Computed values

With PET-OMat-S+D3(BJ) (machine-learned potential), we obtain for SnSiC$_2$ [No. 115] a volume of 12.9 Å³/atom.